DFT results

Pt2BiSb [P-6m2], (11-20) surface | r2SCAN | adsorption energy of H by r2SCAN: -0.23 eV | adsorption energy of S by r2SCAN: -0.44 eV | adsorption energy of H less that of S by r2SCAN: 0.21 eV
(20-1) Ta<sub>2</sub>ThO<sub>7</sub> surface [C2/m] | r2SCAN | surface energy: 0.93 J/m2
Ba<sub>4</sub>NaB<sub>10</sub>O<sub>18</sub>ClF<sub>2</sub> [P2<sub>1</sub>/c] | r2SCAN | computed band gap: 5.71 eV
Mo<sub>7</sub>RuBa<sub>24</sub>O<sub>48</sub> [P-1] | r2SCAN | volume: 16.1 Å³/atom
coldwellite (Ag<sub>2</sub>Pd<sub>3</sub>S), neutral missing sulfur atom, S-rich | r2SCAN | defect formation energy: 1.57 eV
(010) ZnAg<sub>2</sub>SiTe<sub>3</sub>S surface [Cm] | r2SCAN | adsorption energy of whole CH4 in r2SCAN: -0.11 eV
Te<sub>6</sub>O<sub>11</sub>Cl<sub>2</sub> [Cmcm], interstitial chlorine | the study of a defect in DD-RSH-CAM (with r2SCAN+rVV10's lattice and size correction) | defect's donor level by DD-RSH-CAM, below the conduction-band bottom: 3.30 eV | defect's acceptor level by DD-RSH-CAM, above the valence-band top: 1.67 eV
NbTa<sub>3</sub>CaO<sub>11</sub> [P6<sub>3</sub>22] | HSE06 | computed least direct gap: 4.84 eV
CuEr4S3 [Pm-3m, no. 221] | r2SCAN | bulk modulus: 94 GPa
(120) Fe<sub>2</sub>TaB<sub>2</sub> surface [Pmc2<sub>1</sub>] | r2SCAN | surface energy: 2.73 J/m2
BaSr3Ti4O12 [I4mm], Ga on Ti's site | the study of a defect (r2SCAN, along one configuration coordinate) | width of the defect's emission band at half its height, at 300 K: 0.58 eV | defect's Huang-Rhys factor: 14.6
(12-32) Ga<sub>2</sub>Co<sub>15</sub>Ce<sub>2</sub> surface [R-3m] | r2SCAN | surface energy: 1.98 J/m2
In<sub>2</sub>Y<sub>4</sub>O [I4/mmm] | r2SCAN | computed band gap: 0.00 eV
ordered LiBr<sub>0.5</sub>Cl<sub>0.5</sub> [P4/mmm] | HSE06 | computed least direct gap: 6.86 eV
(010) CuNb<sub>5</sub> surface [Cmmm] | r2SCAN | work function: 4.36 eV
Ta11Al4 [P2/m] | r2SCAN | volume: 17.3 Å³/atom